DFT results

amorphous Si3N4 with 4.3 NH2 and 4.3 NH per nm², surface N atom (bonded to 2 H and Si, and to Sn of the adsorbate; donating 2 H bonds to N; 0.9 Å below the adsorbate-free surface's top heavy atom) beside intact adsorbed Sn(NMe2)4, coverage 0.86 per nm² by r2SCAN on r2SCAN+rVV10 geometries (remark: one small patch, and a learned potential made the glass; the surface is metastable, as it has a lower form; partly dissociated, with a bond stretched by over 18%; a bond of the surface opens) → Q_Bader of N (ground state) -1.70 e, Bader charge on core-ionised N, counting the hole's positive charge -1.48 e